DFT results

Formula, System, Theory, Remark, Result
amorphous WO3 with 4.1 OH per nm² (a model of tungsten's native oxide), "reaction O-H* + Si(nPr)(OMe)3 → O-Si(nPr)(OMe)2* + MeOH (Si(nPr)(OMe)3 = trimethoxy(propyl)silane), 1.46 nm² cell, gas at 10 Pa", transition-state theory on rev-vdW-DF2//r2SCAN+rVV10, "this method missed its lab check on sticking probabilities; a higher saddle may lie on the way; an approximate top, which may be no true saddle; one patch of a glass that a learned potential made; with estimated vibrations", "Arrhenius activation energy for reaction from the adsorbed state (250 °C) 0.76 eV; log10 of the first-order rate constant for reaction of the adsorbed species, in s⁻¹, at 250 °C 3.9; base-10 logarithm of the reverse rate coefficient in s⁻¹ at 250 °C 0.4; log10 of the fraction of impinging molecules that react at 250 °C -6.1"
amorphous Si3N4 with 4.3 NH2 and 4.3 NH per nm², "reaction N-H* + HfCl4 → N-HfCl3* + HCl at a full inhibitor layer of (3-aminopropyl)triethoxysilane (bound by APTES → SiC9H22NO3* + H*; 1.7 per nm²), 1.16 nm² cell", r2SCAN+rVV10, one patch of a glass that a learned potential made; the reference layer relaxed to a lower form; the slab has a lower form, q_Bader of the reacting H atom at the transition state 0.31 e; q_Bader of the reacting Hf atom at the transition state 2.48 e; q_Bader of the reacting Cl atom at the transition state -0.33 e
clean Ru(10-10), "HfCl4 adsorbed on a full inhibitor layer of (dimethylamino)trimethylsilane (bound by SiMe3(NMe2) → SiC5H14N* + ½ H2; 2.2 per nm²), less one molecule per cell,, in-plane cell area 0.92 nm², pressure of the gas 10 Pa", transition-state theory on r2SCAN+rVV10, not checked against measurements; r2SCAN+rVV10's magnetism here may be an artefact; with estimated vibrations, "log10 of the equilibrium site occupancy (fraction of sites) by the intact molecule at 250 °C, neglecting reactions 0.0"
amorphous SiO2 with 4.1 OH/nm², "reaction O-H* + Al(iBu)3 → O-Al(iBu)2* + isobutane (Al(iBu)3 = triisobutylaluminium) at a full inhibitor layer of (dimethylamino)trimethylsilane (bound by SiMe3(NMe2) + H* → SiC3H9* + C2H7N; 2.8 per nm²), less one molecule per cell,, in-plane cell area 1.45 nm², pressure of the gas 10 Pa", transition-state theory on r2SCAN+rVV10, not checked against measurements; one patch of a glass that a learned potential made; the slab has a lower form; with estimated vibrations, log10 of the rate coefficient for desorption of the gaseous product in s⁻¹ at 250 °C 12.6; log10 of the fraction of impinging molecules that react at 250 °C -4.2
"TiN(111), with a full layer of O in the places of the next N, and H on one O in three, carrying the product of O-H* + CoCp2 → O-Co(C5H5)* + CpH", "H2 adsorbed, in-plane cell area 0.93 nm²", transition-state theory on optB88-vdW//r2SCAN+rVV10, not checked against measurements; the precursor's own reaction is doubtful, "Arrhenius activation energy of molecular desorption at 250 °C 0.04 eV; 150 °C rate constant for desorption as the intact molecule, as log10(k/s⁻¹) 12.2; 250 °C rate constant for desorption as the intact molecule, as log10(k/s⁻¹) 12.3; 350 °C rate constant for desorption as the intact molecule, as log10(k/s⁻¹) 12.3; 450 °C rate constant for desorption as the intact molecule, as log10(k/s⁻¹) 12.4"
bare (001) face of TiSi2 in the C54 structure (Strukturbericht notation), "reaction C6H6N* + H2 → aniline + H* at a full inhibitor layer of aniline (bound by aniline → C6H6N* + H*; 4.5 per nm²), in-plane cell area 1.57 nm²", r2SCAN+rVV10, this method missed its lab check on layers' densities and losses; other bonds change too; the slab has a lower form, "reaction energy before product desorption, relative to the separated reactants -0.34 eV; overall energy change of reaction from isolated reactants to isolated products 1.38 eV; E_des of the gaseous product 1.72 eV"
bare Cu(111), "reaction SiH3(NSi2H6) → SiH2(NSi2H6)* + H* at a full inhibitor layer of butanethiol (bound by BuSH → C4H9S* + ½ H2; 6.1 per nm²), less one molecule per cell,, 1.48 nm² cell, gas at 10 Pa", transition-state theory on rev-vdW-DF2//r2SCAN+rVV10, "not checked against measurements; from a constrained structure, not a true saddle; the top may be a constrained point on the way into the layer; with estimated vibrations", "Arrhenius activation energy for reaction from the adsorbed state (250 °C) 0.65 eV; log10 of the first-order rate constant for reaction of the adsorbed species, in s⁻¹, at 250 °C 3.7; base-10 logarithm of the reverse rate coefficient in s⁻¹ at 250 °C 12.3; log10 of the fraction of impinging molecules that react at 250 °C -9.6"
"hydroxylated monoclinic ZrO2(-111), with 4.5 bridging OH per nm²", "reaction Zr(NMe2)4 → Zr(NMe2)3* + NMe2* (Zr(NMe2)4 = tetrakis(dimethylamido)zirconium) at a full inhibitor layer of butanethiol (bound by BuSH + OH* → C4H9S* + H2O; 3.0 per nm²), less one molecule per cell,, 1.33 nm² cell, gas at 10 Pa", transition-state theory on rev-vdW-DF2//r2SCAN+rVV10, "not checked against measurements; a lower path may exist; from a constrained structure, not a true saddle; the rate leaves out the wait in a deeper state, so may be far too fast; the top may be a constrained point on the way into the layer; the top of the way in, as none of the reaction's own was located; with estimated vibrations", "log10 of the first-order rate constant for reaction of the adsorbed species, in s⁻¹, at 250 °C 7.2"